When K2HSBr (P21/m) is calculated with HSE06, the computed E_gap is 4.55 eV.